DFT results

GaSb (F-43m) (tensile axis ∥ [210], all other σij = 0) was studied in r²SCAN, where its E (small strain) equals 78 GPa.